| Crystal | Space group | Case | Theory | Remark | Result |
|---|---|---|---|---|---|
| Bi3 Ca5 F1 | I4/mcm | F on the Bi site, site 8h at 0.34 0.84 0 | HSE | further charges may be stable | trap level E_t − E_v (+2/0) 0.29 eV; trap depth E_c − E_t (+2/0) 0.14 eV |
| As2 Cu1 K4 Na1 | P63/mmc | - | r2SCAN+rVV10 shifted to the HSE06 gap | - | α_dir(589 nm) 19 per μm; photovoltaic efficiency limit of a 0.5 μm film from direct optical transitions 16.9 % |
| Fe2 Ta1 V1 | P4/mmm | - | r2SCAN+SOC | - | V orbital moment for magnetization along the c axis -0.013 μ_B; m_orb(Ta) for M ∥ a 0.005 μ_B |
| Ag5Au | Amm2 | 197Au Mössbauer spectrum | r²SCAN | - | Mössbauer quadrupole splitting of gold -0.57 mm/s; electric field gradient (EFG) V_zz at gold nuclei -5.41 ×10²¹ V/m²; EFG asymmetry parameter η at the Au site 0.10 |